{"formula": "cubic platinum gallium germanide PtGaGe", "sg": "F-43m", "xc": "hybrid DFT (HSE06)", "atomic volume [Å^3/atom]": 18}
{"formula": "monoclinic intermetallic Rh3Cu6In2Sn", "sg": "C2/m", "xc": "r²SCAN+D3(BJ)-ATM", "ΔH_f [eV atom⁻¹]": -0.2}
{"formula": "Nb2Tl", "sg": "I4/mmm", "xc": "r²SCAN+SOC", "atomic volume [Å^3/atom]": 20}
{"formula": "ω-niobium", "xc": "DFT (r2SCAN)", "remark": "without LO-TO splitting", "top zone-centre optical mode [cm⁻¹]": 197}